DFT (r2SCAN) predicts that MgLi2SnTe4 (I-4, No. 82) has a volume of 33.0 Å³ per atom.
PET-OMAD-S (machine-learned potential) predicts that CsRb3K2As2 (P3m1) (at 1 GPa) has a volume of 37.6 Å³ per atom.